DFT results

r2SCAN meta-GGA gives a (110) slab of NaCaSiTe3 (C2/m) a surface formation energy of 0.32 J/m².
r2SCAN meta-GGA gives a (0001) slab of Th5Be4Ga2Si5 (P-6m2) a surface formation energy of 0.45 J/m².
r2SCAN meta-GGA gives the (0001) surface of AlNbO3 (P-6m2) a surface formation energy of 1.87 J/m².
r2SCAN meta-GGA predicts that a (001) slab of W3MoTe12O48 (P-1) (remark: may be polar) has a surface formation energy of 1.27 J/m².
r2SCAN meta-GGA gives a (10-11) slab of hexagonal nickel(II) telluride a surface formation energy of 0.29 J/m².
r2SCAN meta-GGA gives a (0001) slab of MnCo3NiAl5 (R3m) a surface formation energy of 1.80 J/m².
r2SCAN meta-GGA predicts that a (0001) slab of MgNbO3 (R3c) has a surface formation energy of 1.15 J/m².
r2SCAN meta-GGA predicts that the (102) surface of kesterite Cu2ZnSiS4 (I-4) (remark: may be polar) has a surface formation energy of 0.67 J/m².
r²SCAN+rVV10 predicts that the (11-20) surface of Ba2CaB2N4 (R-3m) (remark: perhaps lowered by a distortion) has a surface formation energy of 1.95 J/m².
r2SCAN meta-GGA gives a (110) slab of ordered Ga0.75Al0.25P (I-42m) a surface formation energy of 0.95 J/m².
r2SCAN meta-GGA gives a (110) slab of TiFeSi2 (Pbam) a surface formation energy of 1.92 J/m².
r²SCAN+rVV10 predicts that a (01-15) slab of lead hafnate (R3c) has a surface formation energy of 1.43 J/m².